[HSE06] monoclinic HfO2, hafnium-site lutetium neighboring an oxygen-site vacancy, charge 0, spin 1/2, on the O site with 3 Hf at a mean 2.08 Å, about C1 symmetry, nucleus: O with 3 Hf at 2.10 to 2.26 Å and 1 Lu at 2.27 Å, 4.48 Å from the atom with the most spin: net p spin on the atom (in its PAW sphere) = 0.014 electrons
[PBEsol] α-cristobalite SiO2(101) with a single-silanol density of 4.9 nm⁻², band of the Si-O stretch of OH bonded to Ru and Si (one mode per cell) at the reacting site after the step O-H* + Ru(EtCp)(dmpd) → O-Ru(EtCp)* + Hdmpd (dmpd = 2,4-dimethylpentadienyl), 1.6 nm² cell (remark: such values missed their lab check in r2SCAN+rVV10; the product may have lower forms): harmonic wavenumber = 834 cm-1